Calculated properties

* SrSnBi2 intermetallic [P4/mmm, #123]: r²SCAN+rVV10 formation energy -0.46 eV per atom
* Sr13Rh2 intermetallic [P-1, #2]: DFT-r2SCAN formation energy -0.13 eV per atom
* Y2In2Ga [C2/m]: DFT-r2SCAN formation energy -0.62 eV per atom
* AgBiMo4O14 [I4]: DFT-r2SCAN formation energy -1.84 eV per atom
* CsLaBeSe3 [Cmcm]: r²SCAN+rVV10 formation energy -1.65 eV per atom
* MgPt6Sn [P4/mmm]: DFT-r2SCAN formation energy -0.52 eV per atom
* Mn(O2)2 [P2/m]: DFT-r2SCAN formation energy -0.73 eV per atom
* sodium thallium fluoride NaTlF4 [P4/mmm, #123]: DFT-r2SCAN formation energy -2.38 eV per atom
* La3ScAl8 intermetallic [P3m1, #156]: DFT-r2SCAN formation energy -0.49 eV per atom
* Li2TeCl6 [P-31m, #162]: r²SCAN+rVV10 formation energy -1.38 eV per atom
* hafnium palladium phosphide Hf3Pd4P4 [Pm, #6]: DFT-r2SCAN formation energy -1.00 eV per atom
* SmMn(SeO3)2Cl [P-1]: r²SCAN+U formation energy -1.92 eV per atom
* lanthanum yttrium manganese silicide La3YMn4Si4 [P4mm, #99]: DFT-r2SCAN formation energy -0.62 eV per atom
* Y3Ir2AuIn3 intermetallic [P-62m, #189]: DFT-r2SCAN formation energy -0.81 eV per atom
* Cu3TiSe4 [P-43m]: DFT-r2SCAN formation energy -0.64 eV per atom
* La2Pd3Zn5 intermetallic [Ibam, #72]: DFT-r2SCAN formation energy -0.60 eV per atom